First-principles data

formula  symmetry  case  functional  remark  result
Np  Pnma  (001) surface, 5.9 Å film  r²SCAN  -  surface energy γ 2.4 J m-2
CaYPd$_4$In$_2$  P$\bar{6}$m2, no. 187  tungsten incorporated on the calcium sublattice, 1 in 4  HSE  -  substitution energy 4.4 eV
ScMoB$_2$ (010)  Amm2, no. 38  6.5 Å film  HSE  -  mean density of states in a window of roughly ±0.2 eV centred on E$_F$ 0.499 states/eV per atom
ordered TiIn$_{0.5}$Ga$_{0.5}$ (110)  P4/mmm, no. 123  8.1 Å film  GGA-PBEsol  -  surface energy γ 1.5 J m-2
HfZr3VN5  I4mm  (110) surface, 6.7 Å film  r²SCAN  not the ground state  work function φ 2.3 eV
SrPd$_2$Bi$_2$  P$\bar{1}$, no. 2  magnesium incorporated on the bismuth sublattice (5-fold site), 1 in 12  GGA-PBEsol  -  substitution energy 0.5 eV
Mg$_2$Al$_3$B$_{10}$  P6/mmm, no. 191  phosphorus incorporated on the boron sublattice (site 2 of 3), 10% P  LDA  -  mean density of states in a window of roughly ±0.4 eV centred on E$_F$ 0.128 states/eV per atom
Ti$_2$Cu$_3$Si (10$\bar{1}$0)  P6$_3$/mmc, no. 194  4.2 Å film  PET-OMat-S (machine-learned potential)  -  surface energy γ 1.9 J m-2